Calculated properties

ScBi2TiO6 (R3) was studied in PBE, where its density equals 7.604 g/cc, its mean distance to the closest neighbouring atom equals 2.085 angstrom, its unit-cell edge length a equals 5.801 angstrom, its lattice constant c equals 13.64 angstrom and its average distance from the Ti site to its 6 nearest neighbors equals 2.051 angstrom. Within PBE, LuVFe5Al6 (Imm2) is found to have a highest spin moment of any atom of 1.940 μB. Within rigid-ion Morse (force field), MgZnSiO4 (I212121) is found to have a polycrystalline shear modulus in the Voigt-Reuss-Hill approximation of 38.27 GPa, an aggregate Young's modulus Y (VRH) of 104.6 GPa, a ν_VRH of 0.366, a longitudinal sound velocity vl (polycrystalline) of 6.941 km/s, an aggregate shear-wave velocity VS of 3.190 km/s and an elastic-constant Debye temperature TD of 474.6 K. RhCuAl2 (P4mm) (-2% biaxial strain in the (001) plane) was studied in PET-MAD-S 1.6 (machine-learned potential), where its E(ε) − E(0) equals 7.001 meV per atom and its half-trace of the in-plane stress tensor (compression negative) equals -4.115 GPa.